compound	system	method	remark	NQCC C_Q for Ga-71 [MHz]
amorphous InGaZnO4 with a low mass density of 4.75 g cm⁻³	Ga atom (bonded to 4 O; 2.58 Å from the defect) at an O vacancy (charge +2; the missing O was bonded to 1 In and 2 Ga; nearest metals In at 2.5 Å, Ga at 2.6 Å, Ga at 2.8 Å, Zn at 3.3 Å and Zn at 3.3 Å)	HSE06 on r²SCAN geometries	such values missed their lab check; a learned potential made the glass	27.9